Computed values

compound, space group, case, method, remark, result, experiment
PtNi₃GeSi₃, Pm, +3% uniaxial deformation along [100], DFT-r2SCAN, -, computed band gap 0.00 eV, -
BaCaZr2O6, P4/mmm, -, MACE-MPA-0 (machine-learned potential), -, structural energy difference relative to the Amm2 form 24.15 meV atom⁻¹, -
HgZnS₂, P3m1, -, Stillinger-Weber (force field), without LO-TO splitting, ω_max(Γ) 449 cm-1, -
15R-SiC, R3m, +0.5% biaxial strain in the (0001) plane, mBJ, -, hole conductivity effective mass (directional harmonic mean) 0.612 mₑ, unstrained SiC (phase not stated): hole mass 1 m_e
B2 ScRu, Pm-3m, "+1.5% biaxial strain in the (001) plane, other dimensions held", DFT-PBE, -, computed band gap 0.00 eV, -
Ba2TiSnO6, P4/mmm, -, DFT-PBEsol, -, electron effective mass 0.39 mₑ, -
Fe3CoPt4Mn4, Pmm2, -, DFT-PBEsol, -, density of states N(E) averaged over approximately EF ± 0.4 eV 1.077 states/eV per atom; spin polarisation in the vicinity of the Fermi level -30.64 %; maximum atom-resolved spin moment 3.641 μ_B, -
Ti₂CO₂, I4̄m2, at 8 GPa, DFT-PBE, -, lowest zone-center optical phonon frequency (negative if imaginary) 150.6 cm-1, -
B2 NiSi, Pm3̄m, -, MACE-MPA-0 (machine-learned potential), -, structural energy difference relative to the Pnma form 228.6 meV atom⁻¹, -
Hf3Si3N8, R-3m, -, PET-MAD-S 1.6 (machine-learned potential), -, volume 10.7 Å^3/atom, -
InGa₅Al₂P₈, Cm, -, DFT-PBE, -, ⟨d⟩ from the P site to its 4 NNs 2.410 Å, -
PtPd₃Si₄, P4mm, -, DFT-r2SCAN, -, enthalpy of formation -0.49 eV/atom, -
PbTi2SnO6, Fm-3m, -, PBE+U, -, hole conductivity effective mass (directional harmonic mean) 0.426 mₑ, -
GaAlSb2, P3m1, -, MACE-MPA-0 (machine-learned potential), -, volume 29.8 Å^3/atom, -
HfTi₃N₄, Pm3̄m, -, DFT-PBEsol, -, density of states N(E) averaged over approximately EF ± 0.2 eV 0.421 states/eV per atom; G_Hill 191.1 GPa; aggregate Young's modulus Y (VRH) 471.0 GPa; C11 652.3 GPa; C12 113.9 GPa; C44 151.5 GPa, -
Pb₂SSe, -, "atomically thin sheet, strained +0.75% along both in-plane axes", DFT-PBEsol, doubtful, longest Pb–neighbour distance in the first coordination sphere 3.125 Å, -